{"formula": "4H-Ge", "sg": "P63/mmc", "case": "(0001) surface, 20.0 Å film, hydrogen-capped", "xc": "GGA-PBE", "workfunction [eV]": 4.3}
{"formula": "InBGaAl2P5", "sg": "R3m, #160", "xc": "GGA-PBEsol", "mass per unit volume [g cm⁻³]": 3.437, "mean NN distance [Å]": 2.267, "lattice parameter a [Å]": 3.787, "unit-cell edge length c [Å]": 47.18, "average distance between In and its 4 nearest neighbours [Å]": 2.465, "average distance between B and its 4 nearest neighbours [Å]": 2.190}
{"formula": "PtNiSi2 (100) surface", "sg": "Pmn2_1, #31", "case": "5.2-Å-thick slab", "xc": "GGA-PBE", "density of electronic states g(E) within roughly 0.2 eV on either side of the Fermi level [states/eV per atom]": 0.435}
{"formula": "ScGaN2", "sg": "P3m1", "case": "(11-20) surface, 8.5 Å film", "xc": "GGA-PBE", "electron affinity [eV]": 2.6}
{"formula": "rutile titanium dioxide (100) surface", "case": "9.2-Å-thick slab", "experiment": "TiO2 (rutile, P42/mnm): mean surface energy = 2.2 J/m² (calorimetry)", "xc": "DFT-LDA", "remark": "doubtful: it includes the strain energy of another functional's geometry", "surface formation energy [J m⁻²]": 1.1}
{"formula": "α-cristobalite silica (100) surface", "case": "12.7-Å-thick slab", "xc": "GGA-PBE", "mean NN distance [Å]": 1.594, "z_max − z_min of the slab's atomic positions [Å]": 11.66, "closest atom–atom distance [Å]": 1.531}
{"formula": "Bi4ZnCdS8", "sg": "I-4, #82", "xc": "GLLB-SC", "conduction-band effective mass [mₑ]": 0.29}
{"formula": "B3 aluminum phosphide (110) surface", "case": "11.6-Å-thick slab", "xc": "GGA-PBEsol", "mean NN distance [Å]": 2.342, "z_max − z_min of the slab's atomic positions [Å]": 10.05, "closest atom–atom distance [Å]": 2.320}
{"formula": "In2CS (11-20) surface", "sg": "R3m, #160", "case": "7.7-Å-thick slab", "xc": "GGA-PBE", "mean NN distance [Å]": 2.263, "z_max − z_min of the slab's atomic positions [Å]": 6.104, "closest atom–atom distance [Å]": 2.132}
{"formula": "CoNiIn2 (110) surface", "sg": "P4/mmm, #123", "case": "4.4-Å-thick slab", "xc": "r2SCAN meta-GGA", "density of electronic states g(E) within roughly 0.2 eV on either side of the Fermi level [states/eV per atom]": 0.576, "degree of spin polarisation around EF [%]": -12.81, "largest local spin magnetic moment μ_spin [Bohr magnetons]": 1.772}
{"formula": "Cu2As", "sg": "P4/nmm", "case": "(100) surface, 9.6 Å film", "xc": "revPBE", "remark": "doubtful: it includes the strain energy of another functional's geometry", "surface formation energy [J m⁻²]": 0.8}
{"formula": "Ga3Al2Sb5", "case": "(11-20) film, about 9 Å thick ({110} on the underlying cubic axes), with As for the outermost Sb", "xc": "PW91", "IP [eV]": 4.8}
{"formula": "HfZrSn2S8", "sg": "Pm", "case": "sheet, 2 layers", "xc": "r2SCAN+D3(BJ)", "conduction-band effective mass [mₑ]": 0.69}
{"formula": "3C-silver", "case": "Cd substitutional, site fraction 1/27", "xc": "GGA-PBE", "lattice parameter a [Å]": 4.157, "mean dopant-site bond length (CN = 12) [Å]": 2.950, "per-atom volume change ΔV/V0 [%]": 0.503}
{"formula": "wurtzite aluminum arsenide (10-10) surface", "case": "13.9-Å-thick slab", "experiment": "AlAs (F-43m): ionisation energy = 6 eV", "xc": "r2SCAN meta-GGA", "IP [eV]": 5.6}
{"formula": "β-indium monoselenide", "case": "two-dimensional structure, 2-layer", "xc": "DFT-LDA", "energy of cleavage [J m⁻²]": 0.2}